Computed values

r²SCAN predicts that cubic mercury telluride has a longitudinal acoustic velocity (polycrystalline average) of 2.757 km s⁻¹, a transverse elastic wave velocity in the polycrystal of 1.336 km s⁻¹ and a Debye temperature derived from elastic moduli of 135.9 K. When it is measured, the longitudinal speed of sound is 2.76 km/s (298 K) and the Debye temperature is 143 K (cubic).
PET-OMat-S (machine-learned potential) gives rock-salt cadmium sulfide [Fm-3m, No. 225] a longitudinal acoustic velocity (polycrystalline average) of 4.362 km s⁻¹, a transverse elastic wave velocity in the polycrystal of 2.382 km s⁻¹ and a Debye temperature derived from elastic moduli of 287.4 K. As measured, CdS (P63mc) has a transverse speed of sound of 1.76 km/s. As measured, CdS (hexagonal, point group 6mm, P63mc) has a longitudinal speed of sound of 4500 m/s, or 4.5 km/s (single crystal, extensional mode). As measured, CdS (wurtzite, P63mc) has a Debye temperature of 219 K (0 K).